Task: estimate the r²SCAN+rVV10 result for a single Au adatom on monolayer MoS2 under 1.5% of biaxial tension.
Answer: distance to the nearest S atom (at its lowest site) 2.30 Å, height above the clean surface's outermost atom (at its lowest site) 2.27 Å, Bader charge (at its lowest site) -0.05 e and magnitude of its Hirshfeld spin moment (at its lowest site) 0.64 μB